First-principles data

Within PBEsol on HSE06 geometries, an O vacancy (charge 0; 5.9 Å into the monoclinic HfO2 from the interface; nearest its centre are Hf at 2.0 Å, Hf at 2.0 Å and Hf at 2.1 Å) in a stack of layer of (001)-oriented m-HfO₂ with an amorphous SiO₂ underlayer (remark: atoms' shifts narrowly missed their lab check; one small model of the interface) is found to have an initial-state Hf 4f XPS shift produced by the defect at a single atomic site 3.7 Å from its center of 0.03 eV.
Si on Hf's site (3.2 Å into the monoclinic HfO2(010) from the electrode's outer plane; nearest its centre are Si at 0.0 Å, O at 1.7 Å and O at 1.7 Å) in a stack of monoclinic HfO2(010) between Pt(111) electrodes was studied in PBEsol on r2SCAN geometries (remark: atoms' shifts narrowly missed their lab check; one small model of the interface; atoms move off their sites), where its initial-state Hf 4f XPS shift produced by the defect at a single atomic site 3.1 Å from its center equals 0.07 eV, its initial-state Hf 4f XPS shift produced by the defect at a single atomic site 3.3 Å from its center equals 0.44 eV, its initial-state Pt 4f core-level shift (CLS) in binding energy due to the defect for a single atom at 3.5 Å from its centre (lower in value of 2 inequivalent sites there) equals -0.16 eV, its defect-induced ΔE_B(Pt 4f) (initial state, one atom 3.5 Å from the defect center, higher of 2 distinct values there) equals -0.01 eV, its initial-state Hf 4f XPS shift produced by the defect at a single atomic site 3.5 Å from its center equals 0.31 eV and its defect-induced initial-state O 1s binding-energy shift for one atom 3.5 Å from the defect center (3rd highest value among 3 site types at that distance) equals -0.27 eV.
An O vacancy with added N (charge +5; 0.4 Å into the amorphous In2O3 from the interface; nearest its centre are N at 0.0 Å, O at 1.2 Å and O at 1.3 Å) in a stack of amorphous HfO₂ film on amorphous In₂O₃ was studied in PBEsol on HSE06 geometries (remark: atoms' shifts narrowly missed their lab check; one small model of the interface; includes a wider rearrangement of the stack; an unsure alignment; atoms move off their sites; the passivant doesn't stay bonded at the defect; a lower structure may be missing), where its initial-state Hf 4f XPS shift produced by the defect at a single atomic site 3.0 Å from its center equals 0.11 eV, its initial-state O 1s XPS shift produced by the defect at a single atomic site 3.3 Å from its center equals 0.70 eV, its initial-state In 3d XPS shift produced by the defect at a single atomic site 3.3 Å from its center equals 0.97 eV, its initial-state O 1s core-level shift (CLS) in binding energy due to the defect for a single atom at 3.4 Å from its centre (lower in value of 2 inequivalent sites there) equals 0.26 eV, its defect-induced ΔE_B(O 1s) (initial state, one atom 3.4 Å from the defect center, higher of 2 distinct values there) equals 1.27 eV and its initial-state Hf 4f XPS shift produced by the defect at a single atomic site 3.4 Å from its center equals 0.46 eV.
Interstitial H (charge +1; 1.9 Å into the amorphous Al2O3 from the interface; nearest its centre are H at 0.0 Å, O at 1.0 Å and O at 2.3 Å) in a stack of amorphous HfO₂ film on amorphous Al₂O₃ was studied in PBEsol on HSE06 geometries (remark: atoms' shifts narrowly missed their lab check; one small model of the interface), where its initial-state Hf 4f XPS shift produced by the defect at a single atomic site 3.3 Å from its center equals 0.21 eV and its initial-state O 1s XPS shift produced by the defect at a single atomic site 3.4 Å from its center equals 0.16 eV.
Within PBEsol on HSE06+D3(BJ) geometries, a Se vacancy with added 2 H (charge -1; spin moment 1 μB; 2.0 Å into the monolayer WSe2 from the interface; nearest its centre are H at 0.9 Å, H at 0.9 Å and W at 2.3 Å) in a stack of amorphous HfO₂ on single-layer WSe₂ (remark: atoms' shifts narrowly missed their lab check; one small model of the interface) is found to have an initial-state Hf 4f XPS shift produced by the defect at a single atomic site 3.9 Å from its center of -0.04 eV, an initial-state O 1s core-level shift (CLS) in binding energy due to the defect for a single atom at 4.0 Å from its centre (lower in value of 2 inequivalent sites there) of -0.02 eV, a defect-induced ΔE_B(O 1s) (initial state, one atom 4.0 Å from the defect center, higher of 2 distinct values there) of 0.05 eV, a mean defect-induced chemical shift of the tungsten 4f binding energy (initial state, 3 atoms at 4.0 Å from the defect centre) of -0.29 eV, a defect-induced initial-state Se 3d binding-energy shift averaged over 2 atoms 4.5 Å from the defect center (lower-valued of 2 site types at that distance) of -0.33 eV and a defect-induced ΔE_B(Se 3d) (initial state, one atom 4.5 Å from the defect center, higher of 2 distinct values there) of -0.29 eV.